Computed values

compound, symmetry, method, remark, result
PtSn3S8, #164, TASK, -, electron band mass 1.36 m₀
Sn2Au2CuAg, #67, DFT (PBEsol), without LO-TO splitting, ω_max(Γ) 184 1/cm